Relaxed structures from a DFT study of Hf(MeCp)2Me(OMe) adsorbed on hydroxylated α-Al2O3(0001), with 15.3 bridging OH per nm²

They can include metastable forms and reference structures, such as a clean host or a free molecule. Learned potentials proposed many of the starting structures, and made any amorphous part.

A slab (Al49C14H41HfO85), relaxed in r2SCAN+rVV10 with the first 35 atoms held:
190
Lattice="12.5758 0 0 -6.2879 10.891 0 0 0 31" pbc="T T F"
Al 0.001 0 5
Al 8.085 1.556 5
Al 3.594 3.112 5
Al -0.897 4.668 5
Al 7.187 6.224 5
Al 2.696 7.78 5
Al -1.796 9.335 5
O 11.002 0.59 5.137
O 1.299 1.069 5.137
O 3.871 1.453 5.137
O 6.511 2.146 5.137
O 9.383 2.625 5.137
O -0.621 3.009 5.137
O 2.019 3.702 5.137
O 4.892 4.181 5.137
O 7.464 4.565 5.137
O -2.472 5.258 5.137
O 0.401 5.737 5.137
O 2.972 6.121 5.137
O 5.612 6.814 5.137
O -4.091 7.293 5.137
O -1.519 7.677 5.137
O 1.121 8.369 5.137
O 3.994 8.848 5.137
O 6.565 9.233 5.137
O -3.37 9.925 5.137
O -0.498 10.404 5.137
O 2.074 10.789 5.137
Al 5.391 1.038 6.002
Al 0.899 2.594 6.002
Al 8.984 4.149 6.002
Al 4.492 5.705 6.002
Al 0.001 7.261 6.002
Al -4.49 8.817 6.002
Al 3.594 10.373 6.002
Al 2.696 0.519 6.28
Al 10.78 2.075 6.281
Al 6.289 3.631 6.281
Al 1.797 5.187 6.281
Al -2.695 6.743 6.281
Al 5.39 8.298 6.282
Al 0.899 9.854 6.281
O 4.275 0.065 7.279
O 6.79 0.56 7.278
O 9.598 0.933 7.28
O -0.217 1.621 7.282
O 2.297 2.115 7.277
O 5.107 2.489 7.277
O 7.869 3.177 7.281
O 10.382 3.671 7.278
O 0.614 4.044 7.277
O 3.377 4.733 7.28
O 5.891 5.227 7.278
O 8.699 5.6 7.28
O -1.115 6.289 7.28
O 1.399 6.783 7.279
O 4.208 7.156 7.281
O 6.97 7.845 7.282
O -3.092 8.338 7.278
O -0.283 8.712 7.278
O 2.479 9.4 7.282
O 4.992 9.894 7.28
O -4.775 10.267 7.279
Al 3.594 3.111 8.147
Al -0.896 4.667 8.146
Al -1.795 9.335 8.149
Al 8.087 1.554 8.151
Al 7.186 6.222 8.153
Al 2.696 7.778 8.155
Al -6.286 10.889 8.153
Al 5.388 1.039 8.61
Al 0.897 2.592 8.61
Al 8.979 4.151 8.611
Al 4.488 5.706 8.613
Al -0.001 7.262 8.611
Al -4.495 8.817 8.612
Al 3.591 10.371 8.613
O 8.361 0.122 9.465
O 11.184 0.477 9.472
O 1.109 0.961 9.465
O 3.868 1.676 9.458
O 6.696 2.034 9.469
O 9.198 2.522 9.467
O -0.621 3.23 9.465
O 2.2 3.59 9.466
O 4.709 4.073 9.462
O 7.463 4.788 9.467
O -2.29 5.144 9.468
O 0.214 5.628 9.459
O 2.967 6.344 9.465
O 5.796 6.699 9.47
O 8.299 7.188 9.468
O -1.519 7.902 9.464
O 1.302 8.258 9.47
O 3.805 8.742 9.47
O 6.562 9.454 9.466
O -3.187 9.813 9.466
O -0.684 10.302 9.463
Al 2.695 0.516 10.387
Al 10.78 2.073 10.384
Al 6.29 3.63 10.39
Al 1.797 5.186 10.394
Al -2.694 6.743 10.386
Al 5.388 8.294 10.392
Al 0.9 9.854 10.386
Al 12.553 0.017 10.726
Al 8.063 1.578 10.722
Al 3.577 3.127 10.709
Al -0.918 4.685 10.709
Al 7.165 6.243 10.726
Al 2.668 7.791 10.731
Al -1.819 9.358 10.718
O 6.944 0.445 11.615
O 9.605 1.105 11.572
O -0.418 1.546 11.632
O 2.439 1.999 11.586
H 0.342 2.154 11.633
O 5.112 2.652 11.566
O 7.663 3.097 11.63
O -2.036 3.556 11.618
O 0.614 4.221 11.586
O 3.177 4.65 11.607
O 6.042 5.109 11.616
H 3.917 5.279 11.648
O 8.709 5.769 11.575
O -1.31 6.214 11.611
O 1.534 6.665 11.601
H -0.551 6.824 11.624
O 4.214 7.319 11.567
O 6.764 7.764 11.631
O -2.939 8.223 11.61
O -0.28 8.895 11.58
O 2.274 9.321 11.628
O 5.139 9.778 11.615
H 3.034 9.929 11.648
O -4.769 10.434 11.57
O -2.222 10.876 11.625
H 4.809 0.611 11.654
H 8.412 3.715 11.659
H 7.515 8.38 11.653
H 7.356 0.16 12.435
H 2.774 1.738 12.447
H -1.609 3.245 12.42
H 6.437 4.82 12.441
H -2.539 7.945 12.438
H 5.53 9.487 12.442
H 9.756 1.386 12.474
H 5.273 2.892 12.478
H 0.742 4.56 12.474
H 8.858 6.039 12.482
H 1.786 6.421 12.501
H 4.371 7.549 12.482
H -0.162 9.246 12.463
H -4.59 10.678 12.478
H 2.557 3.72 13.41
H -1.466 5.189 13.627
H 2.126 8.158 13.842
H -0.477 7.726 13.921
H 0.369 2.291 14.064
C 2.296 3.357 14.396
O 1.74 6.294 14.648
H 4.479 4.929 14.689
C -1.387 5.223 14.706
H 3.489 7.38 14.679
C 2.4 7.53 14.697
H -1.975 8.256 14.707
C 1.124 2.645 14.754
C -1.002 7.781 14.876
H -1.724 3.119 15.364
C -1.166 6.414 15.453
H -0.437 8.434 15.544
C 3.043 3.617 15.565
C -1.541 4.152 15.621
C 4.352 4.336 15.598
H 2.16 8.073 15.62
H 5.185 3.628 15.657
Hf 0.869 4.923 15.745
C 1.152 2.45 16.158
H 4.436 5.005 16.456
H 0.4 1.948 16.748
C 2.326 3.059 16.657
C -1.137 6.057 16.815
C -1.364 4.658 16.923
H -0.966 6.731 17.639
H 2.627 3.097 17.693
H 2.767 5.7 17.722
C 1.678 5.789 17.66
H 1.438 6.859 17.693
H -1.387 4.09 17.841
H 1.266 5.348 18.574
